First-principles data

At the HSE06 ΔSCF on r2SCAN+rVV10 geometries level, a surface Hf atom (bonded to 5 O, and to Cl of the adsorbate; 0.9 Å below the adsorbate-free surface's top heavy atom; Hf-O 1.93 to 2.18 Å, Hf-adsorbate Cl 2.79 Å) beside reacted Si2Cl6 (split into Cl4Si2 (on O) and 2 × Cl (on Hf)) on bare (001) surface of monoclinic HfO$_{2}$ (θ = 0.95 nm⁻²) (remark: its lab check passed, but had no case like this; the surface is metastable, as it has a lower form; its calibration, in a metal, may not carry over; other products may be lower; less sure for a transition metal in a compound) shows an E$_{B}$(Hf 4f7/2) (adsorbate-free surface E$_{vac}$ = 0, calibrated to one experimental line) of 22.30 eV.